RPBE predicts that C diffusion along the Σ3 (111)[1-10] symmetric tilt grain boundary in fcc Cu (remark: the same calculation in r2SCAN missed its lab check) has an energy penalty for substitutional occupancy by C relative to its most stable state there of 0.96 eV and a ΔE(C_i) relative to the most stable C state there of 0.00 eV.
ωB97X-D3(BJ) gives gaseous Cr(C2H4)(CO)4⁺ (quartet, cation of: tetracarbonyl(ethylene)chromium) (remark: a ground state's spin is unsure) a distance from the Cr centre to the nearest ligand C atom of 2.032 angstrom, a maximum centre-to-ligand Cr–C distance of 2.543 angstrom, a minimum C-Cr-C angle of 89 deg, a widest C–Cr–C angle of 168 deg, a smallest C-Cr-C2H4 angle of 96 degrees and a largest C-Cr-C2H4 angle of 102 degrees.
ωB97X-D3(BJ) predicts that the gas-phase protolysis VOCl3 + CH3OH → VO(CH3O)Cl2 + HCl has an entropy of reaction at 298 K and 1 bar of -11.4 J/(mol K) and a ΣZPE(products) − ΣZPE(reactants) of -9.5 kJ/mol.
DFT-HSE06 predicts that the Zr-Ga pair (Zr_Si–Ga_Si) in α-quartz silicon(IV) oxide in P3₂21 (charge 0, spin 1/2, about C1 symmetry, nucleus: O with 1 Si at 1.61 Å and 1 Ga at 1.80 Å, 2.46 Å from the atom with the most spin) (remark: HSE06, which gave the structure, may spread the hole too far) has an isotropic ¹⁷O HFCC of -28.5 MHz, a uniaxial hyperfine constant b of the oxygen-17 nucleus (A∥ = a + 2b) of -28.6 MHz, a ¹⁷O quadrupolar coupling constant C_Q of -3.70 MHz, a η of 0.31, a spin-up minus spin-down electron count in the atom's Voronoi cell of 0.164 electrons and an integrated s spin density inside the atomic PAW sphere of 0.005 electrons.
DD-PBE0 on HSE06 geometries gives the N-Ba pair (N_O–Ba_Hf) in monoclinic hafnium dioxide in P2₁/c (charge +2, spin 1/2, on the O site with 3 Hf at a mean 2.08 Å, about C1 symmetry, nucleus: O with 3 Hf at 2.06 to 2.10 Å, 2.53 Å from the atom with the most spin) an isotropic ¹⁷O HFCC of -6.00 MHz, a uniaxial hyperfine constant b of the oxygen-17 nucleus (A∥ = a + 2b) of -4.43 MHz, a ¹⁷O quadrupolar coupling constant C_Q of -1.11 MHz and a spin-up minus spin-down electron count in the atom's Voronoi cell of 0.024 electrons.
HSE06 on r²SCAN geometries predicts that a Zn atom (bonded to 4 O at 1.88 to 2.04 Å) in a-In-Zn-O (cation ratio In:Zn = 1:1) (no defects, quench #7) (remark: such values missed their lab check; a learned potential made the glass) has a ⁶⁷Zn quadrupolar coupling constant C_Q of -20.6 MHz.
r²SCAN+rVV10 + transition-state theory with a kT/h prefactor gives a Ge dangling bond (backed by three Ge) near the interface of GeO2 on Ge(110) (0.8 Å into the Ge from interface 2, total charge 0, reaction: Ge• + H2 → Ge-H + H) (remark: one path at one site in one model; the released atom ends up bonded, not free; not checked against measurements) an order of magnitude, log10(k/s⁻¹), of the forward rate with zero-point vibrational energy correction at 125 °C of -1.0, an order of magnitude, log10(k/s⁻¹), of the forward rate with zero-point vibrational energy correction at 400 °C of 4.9, a log10 of the ZPE-corrected reverse rate constant in s⁻¹ at 125 °C of 4.5 and a log10 of the ZPE-corrected reverse rate constant in s⁻¹ at 400 °C of 8.2.
HSE06 on r²SCAN geometries gives a Zn atom (bonded to 4 O at 1.92 to 2.01 Å) in a-In-Zn-O (cation ratio In:Zn = 1:5) (no defects, quench #3) (remark: such values missed their lab check; a learned potential made the glass; the sign means little, as η is near 1) a ⁶⁷Zn quadrupolar coupling constant C_Q of -15.2 MHz.
r²SCAN molecular dynamics gives the recoil ejection of Al2Cl5 from the surface of hydroxylated α-Al2O3(0001), with 15.3 bridging OH per nm², then modified (OH replaced by Cl: 15.3 per nm²) (single 3.395 eV recoil event, entire Al₂Cl₅ fragment knocked perpendicularly away from the surface, initially held by 2 Al–Cl bonds with its Al atom 1.71 Å lower than the highest atom, lateral cell area 1.37 nm², 0 K) a ΔPE at 266.04 fs of 0.70 eV, a ΔPE at 317.03 fs of 0.89 eV, a ΔPE at 368.03 fs of 1.13 eV, a ΔPE at 425.03 fs of 1.39 eV, a ΔPE at 497.03 fs of 1.61 eV and a ΔPE at 617.02 fs of 1.64 eV.
HSE06 on r²SCAN+rVV10 geometries predicts that co-substituted antipolar Pbca-ZrO₂ with V at a cation fraction of 3.12% and N at an anion fraction of 1.56% (zero external stress, random alloy modelled by one Zr₃₁VO₆₃N SQS) (remark: not checked against measurements) has an E_HOMO − E_HOMO(polar Pca2_1 phase), anion-aligned of -0.07 eV and a CBM relative to the polar Pca21 phase's CBM, anion-aligned of 0.00 eV.
harmonic transition-state theory on RPBE//rev-vdW-DF2 predicts that the reaction CH3* → CH2* + H* on Ni/Si-terminated NiSi(111) precovered with 5.2 CH3 per nm² (1.16 nm² cell) (remark: the layer rearranges into a higher form than its reference, and a lower one may exist) has a log₁₀(k_−1/s⁻¹), reverse step, per site with θ = 1 for each reacting adsorbate, T = 300 °C of 9.7.
PBEsol on HSE06 geometries gives a regular Si-Si bond with added F (charge -1; 0.3 Å into the amorphous SiO2 from the interface; nearest its centre are Si at 1.3 Å, Si at 1.7 Å and F at 1.9 Å) in a stack of SiO2 on Si(001) (remark: atoms' shifts narrowly missed their lab check; one small model of the interface; the passivant doesn't stay bonded at the defect) a defect-induced initial-state O 1s core-level shift for one atom 3.7 Å from the defect center of -0.80 eV, a defect-induced initial-state Si 2p core-level shift for one atom 3.7 Å from the defect center of -0.31 eV, a defect-induced initial-state Si 2p core-level shift for one atom 4.0 Å from the defect center of -0.54 eV, a defect-induced initial-state Si 2p core-level shift for one atom 4.1 Å from the defect center of -0.80 eV, a defect-induced initial-state Si 2p core-level shift for one atom 4.2 Å from the defect center of -0.36 eV and a defect-induced initial-state Si 2p core-level shift for one atom 4.4 Å from the defect center of -0.24 eV.